CaVSi2O6 (C2/c), (010) surface / r2SCAN+U / surface energy 1.20 J/m²
KGeP (P6₃mc), (0001) face / r²SCAN / surface energy 0.50 J/m²
Pb₄SnTeS₄ (R3m), (112̄0) face / r2SCAN+rVV10 (remark: perhaps lowered by a distortion) / surface energy 0.53 J/m²
HgZn₂Te₂Se (Cmc2₁), (110) face / r2SCAN+rVV10 / surface energy 0.33 J/m²